{"formula": "V2SnC MAX phase", "xc": "r2SCAN", "vF (rms) [10⁵ m/s]": 4.53}